Computed values

We ran r2SCAN on O interstitial in amorphous In-Ga-O (In:Ga = 1:1) (site hosting a peroxo group at defect charge 0, one O neighboring Ga at 2.00 Å and In at 2.16 Å, its partner three In at 2.22, 2.34 and 2.53 Å, Fermi level at the bottom of the conduction band, with respect to 1/2 O2) (remark: a learned potential made the glass; not checked against measurements, and a related check on crystals missed; one site in one model; includes a lasting rearrangement of the glass) and found that its E_form, charge state -2 is -1.27 eV. When an interstitial O2 molecule in amorphous In-Zn oxide (In:Zn = 1:3) (at a site beside a void where it rests at charge 0 as a triplet O2 molecule, with O bonded to Zn at 2.45 Å, In at 2.46 Å, and O bonded to Zn at 2.34 Å, Fermi level at the conduction band minimum, against O2 gas) is calculated with DD-PBE0 (remark: a learned potential made the glass; not checked against measurements, and a related check on crystals missed; without dispersion; one site in one model), the E_form, charge state -1 is 0.30 eV and the E_form, charge state -2 is -0.31 eV. We ran r2SCAN on interstitial O near the a-HfO2/a-InGaZnO4 interface (1.1 Å into the amorphous InGaZnO4 from interface 1, bonded to 1 Hf + 1 O + 1 Zn at charge +2, bonded to 2 In + 1 Zn at charge -2, Fermi level at the VBM of amorphous InGaZnO4, against O2 molecules) (remark: one site in one model; includes a wider rearrangement of the stack; not checked against measurements) and found that its E_form(q = +1) is 0.33 eV. We ran rev-vdW-DF2 on CH3CHOH on Ir(111) with 2.5 Me-amd nm⁻² preadsorbed (1.61 nm² cell, Me-amd: N,N'-dimethylacetamidinate) (remark: this method missed its lab check on clean surfaces) and found that its formation energy w.r.t. CH4(g) + H2O(g) + H2(g) is 1.36 eV.